LDA predicts that S-site Te (site 4 of 4) in AgS₂ (Cc) (1 out of 24) (remark: doubtful: it includes the strain energy of another functional's geometry) has a substitution energy of 0.63 eV. PET-OMat-S+D3(BJ) (machine-learned potential) gives In-site Ge in Al₃InB₂P₆ (P1) (1 out of 4) a substitution energy of -0.30 eV. HSE06+D3(BJ) predicts that Sn-site Al (site 4 of 7) in Sn₇MgO₈ (I4mm) (1 out of 14) (remark: doubtful) has a substitution energy of -1.18 eV. BEEF-vdW gives Hg-site Mo in stannite-type SnHgCu₂Te₄ (1 out of 4) (remark: doubtful: it includes the strain energy of another functional's geometry) a substitution energy of 1.50 eV. vdW-DF-cx gives Ag substituting for Si in SiN2 (Pa-3) (1 in 16) (remark: doubtful: it includes the strain energy of another functional's geometry) a substitution energy of 7.94 eV. r2SCAN+D3(BJ) gives C-site Al in RhBa₃C₃N₃ (P6₃/m) (1 out of 12) a substitution energy of 1.76 eV. PET-OMat-S (machine-learned potential) predicts that Hf-site Ni in rock-salt HfC (1 out of 16) has a substitution energy of 5.73 eV. rev-vdW-DF2 predicts that Te-site I in 2H-WTe₂ (1 out of 16) has a substitution energy of 0.83 eV. SOGGA predicts that Hf-site Mo in TaHf₃Sc₄N₈ (R-3m) (1 out of 6) (remark: doubtful: it includes the strain energy of another functional's geometry) has a substitution energy of 3.00 eV. LDA gives Mo-site Bi in wolframite-type MoMgO₄ (1 out of 4) (remark: doubtful: it includes the strain energy of another functional's geometry) a substitution energy of 7.14 eV. PBEsol gives Pd-site Cu (next to 2 Mo and 10 Pd) in Pd₇Mo (Fmmm) (1 out of 28) (remark: doubtful: it relaxed to a cell whose proportions differ from the given one's by over 8%) a substitution energy of 0.25 eV. PBEsol predicts that P substituting for O (site 2 of 3) in Sr3Hf2O7 (Ccce) (1 in 14) has a substitution energy of 6.05 eV. MS-PBEl predicts that P substituting for Te (site 1 of 2) in Hf5S2Se6Te2 (P3m1) (1 in 6) (remark: doubtful: it includes the strain energy of another functional's geometry) has a substitution energy of 1.01 eV. SG4 predicts that Te-site Br (site 5 of 10) in WTa₄Te₁₀ (Cm) (1 out of 30) (remark: doubtful: it includes the strain energy of another functional's geometry) has a substitution energy of -0.73 eV. HSE06 gives N-site O (site 3 of 8) in Al₃Ga₄InN₈ (Pm) (1 out of 16) (remark: doubtful: it includes the strain energy of another functional's geometry) a substitution energy of -0.51 eV. r2SCAN+rVV10 predicts that Ni-site Au (3-fold site) in Ni₃NbTi₄Ge₄ (Pm) (1 out of 6) has a substitution energy of 0.57 eV. r2SCAN+SOC predicts that Te-site Cl in AlAgTe₂ (I-42d) (1 out of 16) (remark: doubtful: it includes the strain energy of another functional's geometry) has a substitution energy of 0.78 eV. PBEsol predicts that Cl substituting for O (next to 2 B) in Ca2B2SiO7 (P-421m) (1 in 28) has a substitution energy of 8.31 eV. SevenNet-l3i5+D3(BJ) (machine-learned potential) predicts that Sn-site Ga in SnBaO₃ (Imma) (1 out of 6) (remark: doubtful) has a substitution energy of 1.31 eV. HSE06 gives Ag-site Cu (site 2 of 3) in InAgNi₂ (P-6m2) (1 out of 9) a substitution energy of 0.12 eV. HSE06 gives Sn-site In in SnAg₂Mg (P4/mmm) (1 out of 8) (remark: doubtful) a substitution energy of -0.09 eV. r2SCAN predicts that In-site Al (site 1 of 3) in GaIn₃ScN₅ (Imm2) (1 out of 15) has a substitution energy of -2.83 eV. r2SCAN predicts that N-site C in Sn₂La₆NO (Fm-3m) (1 out of 4) has a substitution energy of 2.41 eV. r2SCAN+D3(BJ)-ATM predicts that Ga-site Zn (site 3 of 4) in Ga₂AsSb (Pmn2₁) (1 out of 16) has a substitution energy of 0.55 eV.